Calculated properties

- MgSnN2 in P-6m2: PBE density of states within about 0.4 eV of the Fermi level 0.078 states/eV per atom
- niobium(IV) sulfide in P6$_3$/mmc, No. 194, neutral missing S atom (v$_\text{S}$), 24-atom cell: GFN1-xTB (tight binding) density of states within about 0.4 eV of the Fermi level 0.944 states/eV per atom
- BiIn$_2$Sb in P4mm, No. 99, substitutional Sn impurity at the Sb site (Sn$_\text{Sb}$), 12.5% Sn: PBE density of states within about 0.4 eV of the Fermi level 0.348 states/eV per atom
- CSi$_5$ in P3m1, No. 156: PBEsol density of states within about 0.4 eV of the Fermi level 0.107 states/eV per atom